Simulation summary

HSE06 predicts that Zn8Te3Se5 (space group Cm) has a calculated bandgap of 1.83 eV. rev-vdW-DF2 gives AgC4As3 (space group Ima2) a calculated bandgap of 0.00 eV.